Computed values

Task: estimate the DFT-r2SCAN result for Ir diffusion via vacancies in Ti<sub>2</sub>AlC [P6<sub>3</sub>/mmc, hexagonal] (substitutional on the Al site, paired with V_Al) (remark: this method missed its lab check).
Answer: activation energy of diffusion at a fixed vacancy concentration 0.62 eV

Q: What does r2SCAN with a full core hole give for an O atom (neighbours Zn at 1.96 Å (which has 4 O), In at 2.16 Å (5 O), In at 2.31 Å (5 O), In at 2.38 Å (6 O); 2.37 Å from the defect) at an O vacancy (charge +2; the missing O was bonded to 4 In; nearest metals In at 2.0 Å, In at 2.1 Å, In at 2.3 Å, In at 2.6 Å and In at 3.4 Å) in a-In-Zn-O (cation ratio In:Zn = 2:1) (broadening width 1 eV, energies corrected to reproduce the experimental peak in ZnO) (remark: such values missed their lab check; a learned potential made the glass)?
A: The photon energy at which the O K-edge absorption cross section first reaches 0.25 Mb is 531.12 eV, the spectral centroid E<sub>c</sub> of the oxygen K-edge absorption in the range 528 to 548 eV is 538.05 eV, the O K-edge XAS peak position (1st of 3 peaks) is 533.9 eV, the O K-edge XAS peak position (peak 2 of 3) is 537.8 eV and the energy position of peak 3 of 3 in the O K-edge absorption spectrum is 544.1 eV.

Q: What does r2SCAN+rVV10 give for La-doped antipolar o-ZrO<sub>2</sub> (Pbca), La on 6.25% of cation sites, 1.56% compensating and 3.12% uncompensated V_O as fractions of O sites (fully relaxed Zr<sub>30</sub>La<sub>2</sub>O<sub>61</sub> supercell, one special quasi-random structure)?
A: The mean net Bader charge of La is 2.06 e, the mean net Bader charge of Zr is 2.60 e and the mean net Bader charge of O is -1.35 e.

Task: estimate the harmonic transition-state theory on RPBE//rev-vdW-DF2 result for the reaction HfHCpN* → HfHN* + (Cp)* on Hf/N-terminated HfN(100) (remark: DFT didn't follow the whole path).
Answer: log10 of the forward rate constant in s⁻¹ at 200 °C -4.0, log10 of the forward rate constant in s⁻¹ at 300 °C -1.0, log10 of the forward rate constant in s⁻¹ at 400 °C 1.0 and log10 k<sub>b</sub> (s⁻¹ per site, unit coverages) at 300 °C 7.9